## Ti6N5 (C2/m)
r2SCAN results
magnetic moment: 0.00 μB per atom

## Ta$_3$Co$_2$Si (Fd$\bar{3}$m), (110)-oriented surface
r2SCAN results
surface energy: 2.82 J/m²

## half-Heusler MnCoSb (F-43m)
r2SCAN results
density: 7.84 g/cm³
cohesive energy: 3.64 eV/atom
states at Fermi level: 0.676 per eV per atom

## Ba$_2$SrAl$_2$As$_2$P$_2$ (C2/c)
r2SCAN results
density: 4.18 g/cm³
cohesive energy: 4.05 eV/atom

## GaGeH$_3$CO$_3$ (P$\bar{3}$1c)
r²SCAN+D4 results
bulk modulus: 32 GPa

## CuZnScO3 (R3m)
r2SCAN results
formation energy: -2.27 eV per atom

## YFe$_4$P$_{12}$ (Im$\bar{3}$)
r2SCAN results
formation energy: -0.54 eV per atom

## Ca2ScRhO6 (P21/c)
r2SCAN results
calculated band gap: 0.00 eV

## cubic PbTiO$_3$ (Pm$\bar{3}$m)
r2SCAN results
formation energy: -2.51 eV per atom
observed: PbTiO3 (macedonite, P4mm): formation enthalpy -1198.7 kJ/mol (298.15 K)

## LaPrNi8Ru2 (C222), interstitial H
r2SCAN results
remark: 4f moments left out
net moment lost on adding one H atom: 0.62 μB

## defect chalcopyrite ZnIn$_2$Se$_4$, (100)-oriented surface
r²SCAN+rVV10 results
ionization energy: 6.08 eV

## GaSb3O6(PO4)2 (R-3m)
r²SCAN+rVV10 results
density: 4.80 g/cm³
energy above competing phases: 86 meV/atom
cohesive energy: 4.79 eV/atom

## Be$_2$Si$_3$CN$_4$ (P2$_1$)
a calculation of effective masses (r²SCAN on HSE06's structure, without spin-orbit coupling) results
distance from the electrons' edge to the other spin's: 0.00 eV
electrons' distance to the next band at their edge: 0.14 eV
holes' least distance to the next band, among the states near their edge: 0.10 eV
hole mass in the lightest direction: 0.53 mₑ
hole mass in the heaviest direction: 7.63 mₑ
distance from the holes' edge to the other spin's: 0.00 eV

## GeSi$_4$C$_5$ (P6$_3$mc)
r2SCAN results
electronic permittivity by r2SCAN: 6.76

## Na$_2$Mg$_5$HfTa$_4$Ru$_4$ (P4mm)
r2SCAN results
bulk modulus: 65 GPa

## Co2HoSi2 (I4/mmm)
r2SCAN results
volume: 14.2 Å³ per atom